First-principles data

At the PBEsol level, Cd6TeS4Se (space group Cm) shows an atomic volume of 26.6 Å³ per atom. At the PBEsol level, SrPdNi4 (space group P-6m2) shows an electronic density of states near the Fermi level (within about 0.2 eV) of 1.144 states/eV per atom, a spin polarization near the Fermi level of -46.78 %, a Hill-averaged shear modulus GH of 57.41 GPa, a Hill-averaged Young's modulus of 149.7 GPa, an elastic stiffness constant C11 of 180.9 GPa and an elastic stiffness constant C12 of 83.85 GPa. According to r2SCAN, P4Te3 (space group R-3m) (remark: doubtful: it relaxed to a cell whose proportions differ from the given one's by over 8%) has an atomic volume of 23.5 Å³ per atom. According to PBEsol, ordered BeZn1.5Cd0.5Te3 (space group P1) has an aggregate compressional wave velocity VP of 3.897 km s⁻¹, a vt (polycrystal) of 2.142 km s⁻¹ and a θD from the mean sound velocity of 237.9 K. At the r2SCAN level, ordered Mg0.2Zn0.8Se (space group I-4m2) shows a directional harmonic mean hole mass ⟨1/mh*⟩⁻¹ of 0.346 m_e. At the PBEsol level, Mg2Bi2S4IBr (space group Cm) shows a vt (polycrystal) of 2.142 km s⁻¹ and a θD from the mean sound velocity of 245.3 K. At the r²SCAN+SOC level, BaHfP2 (space group C2/m) shows an electronic density of states near the Fermi level (within about 0.4 eV) of 0.149 states/eV per atom. According to mBEEF, Al3NAs2 (space group I-4m2) has an atomic volume of 17.6 Å³ per atom. At the PET-OMAD-S (machine-learned potential) level, Ti2Ru3PtAl2 (space group P4/mmm) shows a lowest ω_opt(Γ) (< 0 if imaginary) of 75.92 1/cm. According to r2SCAN, Mo2CuAl (space group P4/mmm) has an electronic density of states near the Fermi level (within about 0.2 eV) of 0.452 states/eV per atom, a mean Fermi speed of 5.944 10⁵ m/s, a directionally averaged bare plasma frequency of 6.125 eV, a basal-plane Drude plasma energy ħω_p of 6.698 eV, a Drude plasma energy ħω_p along the c axis of 4.777 eV and a mean ρ0 × λ over crystal directions of 9.482 10⁻¹⁶ Ω m². According to LDA, TiNi3 (space group Fmmm) has a calculated bandgap of 0.00 eV. According to LDA, hexagonal close-packed Ru has an electronic density of states near the Fermi level (within about 0.2 eV) of 0.766 states/eV per atom and a mean Fermi speed of 6.787 10⁵ m/s. According to r²SCAN+rVV10+SOC, Sc3HfTa2P6 (space group C2/m) has an atomic volume of 17.3 Å³ per atom. According to HSE06, AlO (space group Immm) has a calculated lowest direct bandgap of 3.291 eV. At the r2SCAN level, ordered Hg0.6Zn0.4S (space group Imm2) (remark: without LO-TO splitting) shows an ω_max(Γ) of 311 1/cm. According to rev-vdW-DF2, V3Au2 (space group I4/mmm) (remark: doubtful: it includes the strain energy of another functional's geometry) has an E_form of -0.11 eV atom⁻¹.